compound; symmetry; method; remark; atomic volume [A^3/atom]
Mn-Cr-Co compound Mn2Cr6Co; Immm; MEAM (force field); doubtful: it relaxed to a cell whose proportions differ from the given one's by over 8%; 12
Ta-Nb-V compound Ta8NbV5; Pm; PBEsol; -; 16
Ni6InGaN (nickel indium gallium nitride); F-43m; MACE-MPA-0 (machine-learned potential); -; 12
C3Si2Ta; I-4m2; PBEsol; -; 12